First-principles data

According to RPBE on rescaled rev-vdW-DF2 geometries, W in place of one Si atom in the top plane of the Si-terminated MnP-type RhSi(011) surface (axes b < a < c) (remark: the same calculation in rev-vdW-DF2 missed its lab check on pure metals; magnetic, but relaxed without spin; reference state: a whole plane shifted sideways, so it may depend on the slab's size) has an impurity segregation energy, E(this site) − E(same site type 4.2 Å deep) of 0.36 eV.
According to r²SCAN+rVV10, w-AlN:Sc with Sc at 16.7% of cation sites, filling adjacent (0001) cation layers successively (Al40Sc8N48 cell at zero stress, uniform ferroelectric switching through the h-BN-like structure) has a P_s = ΔP/2 along the c axis of 127.1 μC/cm², a mean displacement of the anion sublattice relative to the cation sublattice of 1.185 Å and an average dynamical charge per anion along the switching path of -2.94 e.
According to DFT-r2SCAN, WSi2 (space group I4/mmm) (C11b structure, under a constant hydrostatic tension of 2 GPa, in tension along [001], other stresses relaxed, stress and strain counted from the hydrostatic state) has a ρv² of the slowest elastic wave at 7.5% elongation of 127.5 GPa.
At the optB88-vdW//r²SCAN+rVV10 level, H2 adsorbed on amorphous HfO2 (6.7 OH per nm²) with Ru(EtCp)2 chemisorbed at a surface O-H site as O-Ru(EtCp)* after loss of one ethylcyclopentadiene molecule (lateral cell area: 1.19 nm²) (remark: not checked against measurements; one patch of a glass that a learned potential made; the adsorbed molecule has a nearly broken bond; the reference surface relaxed to a lower form) shows an adsorption energy for molecular (undissociated) adsorption, negative if favourable of -0.16 eV.
At the rev-vdW-DF2 level, free-standing monolayer 1H-TaS2 with one S vacancy in the upper face (in a periodic sheet of 47 atoms) shows a work function (upper face) of 5.92 eV.
At the r²SCAN with semicore states level, an O atom (bonded to 1 Ga and 2 Zn at 1.80 to 1.95 Å) in amorphous GaZnO_x (Ga/Zn = 1/1) (sample 2, generated by quenching, no defect introduced) (remark: such values missed their lab check; a learned potential made the glass) shows an oxygen-17 quadrupolar coupling C_Q of 4.29 MHz.
According to DFT-HSE06, a Cl-for-C substitution neighboring a H interstitial (Cl_C–H_i) in 4H-SiC (4H polytype, charge -1, spin 1/2, on the hexagonal site of C, about C1 symmetry, nucleus: Si with 4 C at 1.88 to 1.89 Å, 2.65 Å from the atom with the most spin) (remark: the isotropic part lacks core polarization) has an isotropic hyperfine constant a(²⁹Si) of -31.6 MHz and a ²⁹Si anisotropic HFCC A_aniso (A∥ = A_iso + 2A_aniso) of -1.18 MHz.
At the rev-vdW-DF2 level, SiH(CH3)2(a) → SiHCH3(a) + CH3(a) on the tungsten (110) surface (remark: not checked against measurements) shows a reaction energy with each species adsorbed separately of -0.75 eV.
At the CCSD(T)//PBE0-D3(BJ) level, the gas-phase reaction CH3CH(CH3)CH3 → CH3C(CH2)CH3 + H2 (remark: not checked against measurements) shows a ΔH_298K of reaction of 118.9 kJ/mol.
According to B2GP-PLYP-D3(BJ)//ωB97X-D3(BJ), electron-impact ion-pair formation from gas-phase CF3CN giving N⁺ and CF3C⁻ (parent molecule: trifluoroacetonitrile) (remark: not checked against measurements) has a thermochemical threshold at 0 K of 21.20 eV.
According to PBE0-D3(BJ)//ωB97X-D3(BJ) (ωB97X-V for some structures), the gas-phase silylation Ru(Me-amd)2(CO)2 + Si2H6 → Ru(Me-amd)(SiH3)(CO)2 + SiH3N(C(CH3)(NCH3))(CH3) (Me-amd: N,N'-dimethylacetamidinate) (remark: not checked against measurements) has a 298 K reaction enthalpy of -40.8 kJ/mol.
At the detailed balance with unit sticking on r²SCAN+rVV10//rev-vdW-DF2 level, cyclo[CH(SiH3)CHCHCHCH] adsorbed on Si-terminated C49-TiSi2(021) (axes a < c < b) (remark: the same calculation in rev-vdW-DF2 missed its lab check on binding energies) shows a log10 k_des (s⁻¹) at 200 °C of -0.5, a log10 k_des (s⁻¹) at 300 °C of 3.2 and a log10 k_des (s⁻¹) at 400 °C of 5.8.